DFT results

SevenNet-l3i5 (machine-learned potential) predicts that Ta2NbVC4 [P-6m2] (1 + 1 superlattice) has a formation energy of -0.2 eV/atom.